Computed values

Ag2Ga2TeS3 [C2] was studied in DFT (r2SCAN), where its elastic constant (C44) equals 22.8 GPa, its elastic constant (C55) equals 17.1 GPa, its elastic constant (C66) equals 25.3 GPa, its elastic constant (C15) equals -9.6 GPa, its elastic constant (C25) equals 0.6 GPa and its elastic constant (C35) equals 4.7 GPa.